Calculated properties

Formula	Space group	System	Method	Energy difference ΔE with respect to the unstrained lattice [meV/atom]	Shear stress [GPa]
ZrTi3O8	Cmmm	+1.5% shear strain between [100] and [010]	rigid-ion Morse (force field)	0.619	1.204